Calculated properties

According to DFT-PBEsol, a (110)-oriented surface of Li2PtSb (F-43m) (4.5 Å thick film) has a work function of 3.65 eV.

At the DFT-r2SCAN level, a (11-20)-oriented surface of PdSe (P63/mmc) (5.7 Å thick film) shows a work function of 5.03 eV.

At the r2SCAN+D3(BJ) level, a freestanding sheet of α-AgF2 (Pbca) (1L) shows a work function of 7.28 eV.

At the DFT-PBEsol level, a (110)-oriented surface of CaF2-type CoSi2 (5.6 Å thick film) shows a work function of 4.93 eV. Measurements on CoSi2 (Fm-3m) find a work function of 4.62 eV (polycrystal).

At the DFT (LDA) level, the (001) surface of B20 NiSi (P213) (8.9 Å film) shows a work function of 4.96 eV. In the lab, NiSi (Pnma) shows a work function of 4.7 eV.

At the DFT-PBE level, the (010) surface of W2MoCrN4 (Cm) (7.1 Å film) (remark: doubtful) shows a work function of 4.16 eV.

According to DFT-PBE, a (110)-oriented surface of Fe2Co3Al (P4/mmm) (8.1 Å thick film) has a work function of 4.75 eV.

According to revPBE, a (001)-oriented surface of Co (Fm-3m) (3.5 Å thick film) has a work function of 3.98 eV. Experiment gives Co (fcc, Fm-3m) a work function of 5 eV.

At the DFT-PBE level, the (11-20) surface of NaCu4Sb2 (R-3m) (8.6 Å film) shows a work function of 4.15 eV.

According to PBE+D3(BJ), a freestanding sheet of GaTaTe4 (P2/m) (thickness of 2 layers) has a work function of 4.81 eV.

According to DFT-PBE, a (11-20)-oriented surface of CoAg (R-3m) (9.5 Å thick film) has a work function of 4.19 eV.

At the DFT-PBE level, a (11-20)-oriented surface of WC-type MoP (9.6 Å thick film) shows a work function of 4.63 eV.

According to DFT-r2SCAN, the (11-20) surface of Al2AsBi (R3m) (6.4 Å film) has a work function of 4.91 eV.

According to DFT-PBEsol, a freestanding sheet of CrNbSe3S (remark: doubtful) has a work function of 5.23 eV.

According to DFT-PBE, the (110) surface of LaB5P (P4mm) (11.9 Å film) (remark: doubtful: the cells may differ in a second way, such as a distortion that only some of them made, so their differences needn't come from the stated change) has a work function of 3.93 eV.

At the DFT-PBE level, a (111)-oriented surface of bcc In (10.7 Å thick film) shows a work function of 3.75 eV. When In (phase not stated) is measured, the work function is 4.12 eV (polycrystal or average over low-index faces).

According to DFT (LDA), the (001) surface of lautite (CuAsS) (Pnma) (10.7 Å film) has a work function of 4.92 eV.

At the DFT-r2SCAN level, a (010)-oriented surface of Fe3Co (Immm) (4.0 Å thick film) shows a work function of 4.81 eV.

At the DFT-PBEsol level, a (10-10)-oriented surface of C14 ZrAl2 (P63/mmc) (4.6 Å thick film) shows a work function of 3.90 eV.

At the DFT-PBEsol level, a (100)-oriented slab of FeAs2 (around 10 angstroms thick, outermost arsenic swapped out for bismuth) shows a work function of 4.15 eV.

According to DFT-r2SCAN, a freestanding sheet of TiSnSe4 (P2/m) (1L) has a work function of 5.91 eV.

According to DFT-PBEsol, a (110)-oriented surface of ScVMnCo (P4mm) (4.1 Å thick film) (remark: doubtful) has a work function of 3.65 eV.

At the DFT (LDA) level, a (110)-oriented slab of PtGa (around 10 angstroms thick, outermost gallium swapped out for germanium) shows a work function of 5.05 eV.

At the DFT-PBE level, a freestanding sheet of C (Fmmm) (1L) shows a work function of 4.21 eV. Experiment gives C (graphene) a work function of 4.56 eV (monolayer, one layer, transferred onto Al2O3/Al foil, KPFM).

At the PBEsol+D3(BJ) level, the (110) surface of beta-brass (CuZn) (Pm-3m) (6.3 Å film) shows a work function of 4.72 eV.

At the DFT-PBEsol level, the (110) surface of LiAg2Cd (Fm-3m) (4.6 Å film) shows a work function of 3.77 eV.

At the DFT-PBE level, a (10-11)-oriented surface of Pt2Cu3 (R-3m) (4.6 Å thick film) shows a work function of 5.11 eV.

According to DFT-PBEsol, a (110)-oriented surface of CsCl-type LiPb (12.6 Å thick film) has a work function of 3.81 eV.

According to PW91, a (111)-oriented surface of Au3Cd (Pm-3m) (4.9 Å thick film) has a work function of 4.71 eV.

According to DFT (LDA), the (101) surface of tetragonal Fe2B (I4/mcm) (8.0 Å film) has a work function of 4.73 eV. In experiments on Fe2B (I4/mcm), the work function is 3.3 eV.

At the DFT-HSE06 level, Nb substituting for Ta in a sheet of TaS2 (under +4% of biaxial strain in its plane, 1 in 12) (remark: doubtful: this k-mesh is coarse for a metal) shows a work function of 6.11 eV.

At the DFT-PBE level, the (001) surface of orthorhombic PtSi (Pnma) (6.0 Å film) shows a work function of 4.70 eV. In the lab, PtSi (Pnma) shows a work function of 4.97 eV.